We ran r2SCAN on BaPtGe3 (space group I4mm, #107) and found that its Pt–Ge nearest-neighbor distance is 2.54 Å and its Ba–Ge nearest-neighbor distance is 3.40 Å.
We ran r2SCAN on TiMo5 (space group C2/m) and found that its d_NN(Mo–Mo) is 2.69 Å and its Ti–Mo nearest-neighbor distance is 2.72 Å.